Calculated properties

According to PET-MAD-S 1.6 (machine-learned potential), MoWN2 in No. 25 has an enthalpy of formation of -0.32 eV atom⁻¹.

According to r2SCAN, CoSi in Pnma (remark: doubtful: it includes the strain energy of another functional's geometry) has an enthalpy of formation of -0.39 eV atom⁻¹. Experimentally, CoSi (P213) has a formation enthalpy of -100.8 kJ/mol (298 K).

At the SevenNet-0 (machine-learned potential) level, Ni3Pt in No. 47 shows an enthalpy of formation of -0.03 eV atom⁻¹.

At the LDA level, Al4NiPt2Co in No. 107 (remark: doubtful: it includes the strain energy of another functional's geometry) shows an enthalpy of formation of -0.80 eV atom⁻¹.

According to PBEsol, C5Si7 in Cm has an enthalpy of formation of 0.31 eV atom⁻¹.

At the PW91 level, WSiC2 in No. 156 shows an enthalpy of formation of 0.18 eV atom⁻¹.

At the SevenNet-l3i5 (machine-learned potential) level, CaSnHf2O6 in Amm2 shows an enthalpy of formation of -2.93 eV atom⁻¹.

According to LDA, Pb4Sb2S5Te2 in R-3m has an enthalpy of formation of -0.57 eV atom⁻¹.